BLYP predicts that NaLiCO₃ (space group P6₃/mmc, No. 194) (remark: doubtful: it includes the strain energy of another functional's geometry) has an E_mix (ref. Na₂CO₃ and Li₂CO₃, both P63/mmc) of 63.02 meV/atom.

SevenNet-l3i5+D3(BJ) (machine-learned potential) predicts that Na₃LiC₂O₆ (space group P-6m2, No. 187) (remark: doubtful: the cell and its end members may not have kept one structure) has an E_mix (ref. Na₂CO₃ and Li₂CO₃, both P63/mmc) of 41.75 meV/atom.